At the r2SCAN level, the 8 Ga atoms in amorphous indium gallium zinc oxide with an atomic ratio of In:Ga:Zn = 5:1:3 (undefected host, quenched structure no. 4) (remark: not checked against measurements; a learned potential made the glass) shows a Ga 1s XPS binding energy shift from the all-Ga average (initial-state approximation, mean of the 6 sites coordinated to 4 O) of 0.02 eV.
According to r2SCAN, the 72 Ga atoms in amorphous form of Ga₂O₃ (undefected host, quenched structure no. 3) (remark: not checked against measurements; a learned potential made the glass) has a Ga 1s XPS binding energy shift from the all-Ga average (initial-state approximation, mean of the 29 sites coordinated to 4 O) of 0.05 eV, a Ga 1s XPS binding energy shift from the all-Ga average (initial-state approximation, mean of the 40 sites coordinated to 5 O) of -0.03 eV and a Ga 1s XPS binding energy shift from the all-Ga average (initial-state approximation, mean of the 3 sites coordinated to 6 O) of -0.15 eV.
At the r2SCAN level, the 36 Ga atoms in amorphous indium gallium zinc oxide with an atomic ratio of In:Ga:Zn = 1:2:1 (undefected host, quenched structure no. 1) (remark: not checked against measurements; a learned potential made the glass) shows a Ga 1s XPS binding energy shift from the all-Ga average (initial-state approximation, mean of the 18 sites coordinated to 4 O) of -0.02 eV and a Ga 1s XPS binding energy shift from the all-Ga average (initial-state approximation, mean of the 17 sites coordinated to 5 O) of 0.00 eV.
According to r2SCAN, the 24 Ga atoms in amorphous In-Ga oxide (In:Ga = 2:1) (defect-free, quenched sample 2) (remark: not checked against measurements; a learned potential made the glass) has a Ga 1s XPS binding energy shift from the all-Ga average (initial-state approximation, mean of the 10 sites coordinated to 4 O) of -0.02 eV, a Ga 1s XPS binding energy shift from the all-Ga average (initial-state approximation, mean of the 10 sites coordinated to 5 O) of 0.06 eV and a Ga 1s XPS binding energy shift from the all-Ga average (initial-state approximation, mean of the 4 sites coordinated to 6 O) of -0.11 eV.
At the r2SCAN level, the 24 Ga atoms in amorphous InGaZnO4 (cooled at 270 K/ps) (defect-free, quenched sample 4) (remark: not checked against measurements; a learned potential made the glass) shows a Ga 1s XPS binding energy shift from the all-Ga average (initial-state approximation, mean of the 12 sites coordinated to 4 O) of 0.00 eV and a Ga 1s XPS binding energy shift from the all-Ga average (initial-state approximation, mean of the 11 sites coordinated to 5 O) of 0.01 eV.
At the r2SCAN level, the 16 Ga atoms in amorphous indium gallium zinc oxide with an atomic ratio of In:Ga:Zn = 4:2:3 (undefected host, quenched structure no. 3) (remark: not checked against measurements; a learned potential made the glass) shows a Ga 1s XPS binding energy shift from the all-Ga average (initial-state approximation, mean of the 12 sites coordinated to 4 O) of -0.01 eV and a Ga 1s XPS binding energy shift from the all-Ga average (initial-state approximation, mean of the 4 sites coordinated to 5 O) of 0.03 eV.
According to r2SCAN, the 12 Ga atoms in amorphous indium gallium zinc oxide with an atomic ratio of In:Ga:Zn = 1:1:4 (undefected host, quenched structure no. 3) (remark: not checked against measurements; a learned potential made the glass) has a Ga 1s XPS binding energy shift from the all-Ga average (initial-state approximation, mean of the 10 sites coordinated to 4 O) of 0.04 eV.
According to r2SCAN, the 12 Ga atoms in amorphous indium gallium zinc oxide with an atomic ratio of In:Ga:Zn = 3:1:2 (undefected host, quenched structure no. 7) (remark: not checked against measurements; a learned potential made the glass) has a Ga 1s XPS binding energy shift from the all-Ga average (initial-state approximation, mean of the 9 sites coordinated to 4 O) of 0.01 eV and a Ga 1s XPS binding energy shift from the all-Ga average (initial-state approximation, mean of the 3 sites coordinated to 5 O) of -0.02 eV.
At the r2SCAN level, the 18 Ga atoms in amorphous indium gallium zinc oxide with an atomic ratio of In:Ga:Zn = 2:1:1 (undefected host, quenched structure no. 2) (remark: not checked against measurements; a learned potential made the glass) shows a Ga 1s XPS binding energy shift from the all-Ga average (initial-state approximation, mean of the 12 sites coordinated to 4 O) of -0.02 eV and a Ga 1s XPS binding energy shift from the all-Ga average (initial-state approximation, mean of the 6 sites coordinated to 5 O) of 0.03 eV.
According to r2SCAN, the 18 Ga atoms in amorphous indium gallium zinc oxide with an atomic ratio of In:Ga:Zn = 1:1:2 (undefected host, quenched structure no. 3) (remark: not checked against measurements; a learned potential made the glass) has a Ga 1s XPS binding energy shift from the all-Ga average (initial-state approximation, mean of the 13 sites coordinated to 4 O) of 0.03 eV and a Ga 1s XPS binding energy shift from the all-Ga average (initial-state approximation, mean of the 5 sites coordinated to 5 O) of -0.08 eV.
At the r2SCAN level, the 6 Ga atoms in amorphous In-Ga-Zn oxide (In:Ga:Zn = 10:1:1) (defect-free, quenched sample 1) (remark: not checked against measurements; a learned potential made the glass) shows a Ga 1s XPS binding energy shift from the all-Ga average (initial-state approximation, mean of the 5 sites coordinated to 4 O) of 0.00 eV.
According to r2SCAN, the 48 Ga atoms in amorphous Ga-Zn oxide (Ga:Zn = 2:1) (defect-free, quenched sample 2) (remark: not checked against measurements; a learned potential made the glass) has a Ga 1s XPS binding energy shift from the all-Ga average (initial-state approximation, mean of the 37 sites coordinated to 4 O) of 0.04 eV and a Ga 1s XPS binding energy shift from the all-Ga average (initial-state approximation, mean of the 10 sites coordinated to 5 O) of -0.10 eV.
According to r2SCAN, the 36 Ga atoms in amorphous indium gallium zinc oxide with an atomic ratio of In:Ga:Zn = 2:3:1 (undefected host, quenched structure no. 1) (remark: not checked against measurements; a learned potential made the glass) has a Ga 1s XPS binding energy shift from the all-Ga average (initial-state approximation, mean of the 27 sites coordinated to 4 O) of 0.02 eV and a Ga 1s XPS binding energy shift from the all-Ga average (initial-state approximation, mean of the 9 sites coordinated to 5 O) of -0.06 eV.
At the r2SCAN level, the 18 Ga atoms in amorphous indium gallium oxide with an atomic In:Ga ratio of 3:1 (undefected host, quenched structure no. 2) (remark: not checked against measurements; a learned potential made the glass) shows a Ga 1s XPS binding energy shift from the all-Ga average (initial-state approximation, mean of the 12 sites coordinated to 4 O) of 0.01 eV and a Ga 1s XPS binding energy shift from the all-Ga average (initial-state approximation, mean of the 6 sites coordinated to 5 O) of -0.03 eV.
According to r2SCAN, the 12 Ga atoms in amorphous gallium zinc oxide with an atomic Ga:Zn ratio of 1:5 (undefected host, quenched structure no. 2) (remark: not checked against measurements; a learned potential made the glass) has a Ga 1s XPS binding energy shift from the all-Ga average (initial-state approximation, mean of the 12 sites coordinated to 4 O) of 0.00 eV.